First-principles data

Calculations on SnAg<sub>5</sub> (space group #155) with GGA-PBEsol yield a density of states within about 0.2 eV of the Fermi level of 0.268 states/eV per atom, a shear modulus (Hill average) of 27.17 GPa, a Young's modulus (Hill average) of 75.22 GPa, an elastic constant C11 of 140.7 GPa, an elastic constant C12 of 101.0 GPa and an elastic constant C13 of 80.33 GPa.